DFT results

WV2Ti in P4/mmm
functional: r²SCAN
number of electrons in occupied 3d states per Ti atom: 2.9
barycentre of the filled part of the Ti 3d band referenced to the Fermi energy: -1.52 eV
number of electrons in occupied 3d states per V atom: 3.9
barycentre of the filled part of the V 3d band referenced to the Fermi energy: -1.44 eV
number of electrons in occupied 5d states per W atom: 5.1
barycentre of the filled part of the W 5d band referenced to the Fermi energy: -2.05 eV

Pb8Te in I4/mmm
functional: r²SCAN
number of electrons in occupied 6s states per Pb atom: 1.8
barycentre of the filled part of the Pb 6s band referenced to the Fermi energy: -8.25 eV
number of electrons in occupied 6p states per Pb atom: 2.1
number of electrons in occupied 5s states per Te atom: 1.9
barycentre of the filled part of the Te 5s band referenced to the Fermi energy: -11.13 eV
number of electrons in occupied 5p states per Te atom: 4.2

Bi2AgNi in P-3m1
functional: r²SCAN
number of electrons in occupied 3d states per Ni atom: 9.0
barycentre of the filled part of the Ni 3d band referenced to the Fermi energy: -1.75 eV
number of electrons in occupied 4d states per Ag atom: 9.8
barycentre of the filled part of the Ag 4d band referenced to the Fermi energy: -5.03 eV
number of electrons in occupied 6s states per Bi atom: 1.9
barycentre of the filled part of the Bi 6s band referenced to the Fermi energy: -11.11 eV

Ti3ZrHf2N6 in C2/m
functional: r²SCAN
number of electrons in occupied 2p states per N atom: 4.2
barycentre of the filled part of the N 2p band referenced to the Fermi energy: -5.55 eV

InBiNa2O4 in P2/m
functional: r²SCAN
number of electrons in occupied 5p states per In atom: 0.7
VBM-referenced center of mass of the occupied In 5p partial DOS: -3.89 eV
number of electrons in occupied 2p states per O atom: 5.1
VBM-referenced center of mass of the occupied O 2p partial DOS: -2.85 eV

LaZr9O20 in P1
functional: r²SCAN
number of electrons in occupied 2p states per O atom: 4.9
VBM-referenced center of mass of the occupied O 2p partial DOS: -2.19 eV

KEuSe2O8 in P-1
functional: r²SCAN
number of electrons in occupied 3p states per K atom: 6.0
VBM-referenced center of mass of the occupied K 3p partial DOS: -10.58 eV
number of electrons in occupied 5d states per Eu atom: 1.1
VBM-referenced center of mass of the occupied Eu 5d partial DOS: -3.26 eV
number of electrons in occupied 4f states per Eu atom: 6.2
VBM-referenced center of mass of the occupied Eu 4f partial DOS: -0.88 eV

Pd2Ni2Ti2ZrAs4 in Pm
functional: r²SCAN
number of electrons in occupied 4d states per Pd atom: 9.2
barycentre of the filled part of the Pd 4d band referenced to the Fermi energy: -3.81 eV
number of electrons in occupied 4s states per As atom: 1.6
barycentre of the filled part of the As 4s band referenced to the Fermi energy: -12.19 eV
number of electrons in occupied 4p states per As atom: 3.8
barycentre of the filled part of the As 4p band referenced to the Fermi energy: -4.31 eV

Pt2USi2 in C2/m
functional: r²SCAN
number of electrons in occupied 3p states per Si atom: 2.8
barycentre of the filled part of the Si 3p band referenced to the Fermi energy: -4.37 eV

Y4PdAu3 in Pmm2
functional: r²SCAN
number of electrons in occupied 4d states per Y atom: 2.1
barycentre of the filled part of the Y 4d band referenced to the Fermi energy: -2.35 eV
number of electrons in occupied 4d states per Pd atom: 9.3
barycentre of the filled part of the Pd 4d band referenced to the Fermi energy: -3.33 eV
number of electrons in occupied 5d states per Au atom: 9.5
barycentre of the filled part of the Au 5d band referenced to the Fermi energy: -5.25 eV

Y6SnTe5 in C2/m
functional: r2SCAN+rVV10
number of electrons in occupied 4d states per Y atom: 2.2
number of electrons in occupied 5s states per Sn atom: 1.3
barycentre of the filled part of the Sn 5s band referenced to the Fermi energy: -7.95 eV
number of electrons in occupied 5p states per Sn atom: 3.3
barycentre of the filled part of the Sn 5p band referenced to the Fermi energy: -2.22 eV
number of electrons in occupied 5s states per Te atom: 1.6

Ni6MgP4 in P-6m2
functional: r²SCAN
number of electrons in occupied 3d states per Ni atom: 8.8
barycentre of the filled part of the Ni 3d band referenced to the Fermi energy: -2.72 eV
number of electrons in occupied 3p states per P atom: 4.0
barycentre of the filled part of the P 3p band referenced to the Fermi energy: -5.39 eV

InTa2Se4 in Imm2
functional: r2SCAN+rVV10
number of electrons in occupied 5s states per In atom: 1.7
barycentre of the filled part of the In 5s band referenced to the Fermi energy: -3.73 eV
number of electrons in occupied 5p states per In atom: 1.1
number of electrons in occupied 5d states per Ta atom: 4.0
barycentre of the filled part of the Ta 5d band referenced to the Fermi energy: -2.79 eV
number of electrons in occupied 4p states per Se atom: 4.4

Sr2Pb2ErCu3O8 in P4/mmm
functional: r2SCAN+U
number of electrons in occupied 6s states per Pb atom: 1.8
VBM-referenced center of mass of the occupied Pb 6s partial DOS: -6.65 eV
number of electrons in occupied 6p states per Pb atom: 1.2
VBM-referenced center of mass of the occupied Pb 6p partial DOS: -3.30 eV
number of electrons in occupied 5d states per Er atom: 1.2
VBM-referenced center of mass of the occupied Er 5d partial DOS: -3.85 eV

C8H16Au2N8Zn in C2/m
functional: r2SCAN+rVV10
number of electrons in occupied 3d states per Zn atom: 10
VBM-referenced center of mass of the occupied Zn 3d partial DOS: -4.77 eV
number of electrons in occupied 5d states per Au atom: 9.5
VBM-referenced center of mass of the occupied Au 5d partial DOS: -3.46 eV
number of electrons in occupied 2p states per C atom: 2.7
VBM-referenced center of mass of the occupied C 2p partial DOS: -4.94 eV

In3Pt2Ti2Sc in Amm2
functional: r²SCAN
number of electrons in occupied 5s states per In atom: 1.1
barycentre of the filled part of the In 5s band referenced to the Fermi energy: -6.24 eV
number of electrons in occupied 5p states per In atom: 2.4
barycentre of the filled part of the In 5p band referenced to the Fermi energy: -3.29 eV

KHgUBr6 in P-31c
functional: r2SCAN+U
number of electrons in occupied 3p states per K atom: 6.0
VBM-referenced center of mass of the occupied K 3p partial DOS: -13.36 eV
number of electrons in occupied 5d states per Hg atom: 10
VBM-referenced center of mass of the occupied Hg 5d partial DOS: -4.32 eV
number of electrons in occupied 6d states per U atom: 2.5
number of electrons in occupied 5f states per U atom: 2.7

Cu2NbZr3 in P4/mmm
functional: r²SCAN
number of electrons in occupied 4d states per Zr atom: 3.2
barycentre of the filled part of the Zr 4d band referenced to the Fermi energy: -1.80 eV
number of electrons in occupied 4d states per Nb atom: 4.4
barycentre of the filled part of the Nb 4d band referenced to the Fermi energy: -1.46 eV
number of electrons in occupied 3d states per Cu atom: 9.6
barycentre of the filled part of the Cu 3d band referenced to the Fermi energy: -3.35 eV

C18H10FeN4 in P-1
functional: r2SCAN+rVV10
number of electrons in occupied 1s states per H atom: 0.7
VBM-referenced center of mass of the occupied H 1s partial DOS: -6.79 eV

Cr3GeC2 in P6_3/mmc
functional: r²SCAN
number of electrons in occupied 3d states per Cr atom: 5.0
barycentre of the filled part of the Cr 3d band referenced to the Fermi energy: -2.74 eV
number of electrons in occupied 4s states per Ge atom: 1.5
barycentre of the filled part of the Ge 4s band referenced to the Fermi energy: -8.93 eV
number of electrons in occupied 4p states per Ge atom: 2.8
barycentre of the filled part of the Ge 4p band referenced to the Fermi energy: -3.79 eV

FeHf2 in Fd-3m
functional: r²SCAN
number of electrons in occupied 5d states per Hf atom: 3.1
barycentre of the filled part of the Hf 5d band referenced to the Fermi energy: -1.92 eV
number of electrons in occupied 3d states per Fe atom: 6.8
barycentre of the filled part of the Fe 3d band referenced to the Fermi energy: -2.19 eV

Rb3KU2Te6 in C2/m
functional: r2SCAN+rVV10
number of electrons in occupied 4p states per Rb atom: 6.0
VBM-referenced center of mass of the occupied Rb 4p partial DOS: -11.35 eV
number of electrons in occupied 3p states per K atom: 6.0
VBM-referenced center of mass of the occupied K 3p partial DOS: -13.49 eV
number of electrons in occupied 6d states per U atom: 2.4
number of electrons in occupied 5f states per U atom: 2.9

CoTlCsI4 in P2_1/m
functional: r2SCAN+U+rVV10
number of electrons in occupied 5p states per Cs atom: 6.0
VBM-referenced center of mass of the occupied Cs 5p partial DOS: -7.25 eV
number of electrons in occupied 6s states per Tl atom: 2.0
VBM-referenced center of mass of the occupied Tl 6s partial DOS: -3.94 eV
number of electrons in occupied 6p states per Tl atom: 0.9
number of electrons in occupied 3d states per Co atom: 7.4

Bi2Pd4Hf3Sb2 in I-42m
functional: r²SCAN
number of electrons in occupied 6p states per Bi atom: 3.6
VBM-referenced center of mass of the occupied Bi 6p partial DOS: -2.77 eV
number of electrons in occupied 5s states per Sb atom: 1.5
VBM-referenced center of mass of the occupied Sb 5s partial DOS: -10.04 eV
number of electrons in occupied 5p states per Sb atom: 3.6
VBM-referenced center of mass of the occupied Sb 5p partial DOS: -3.41 eV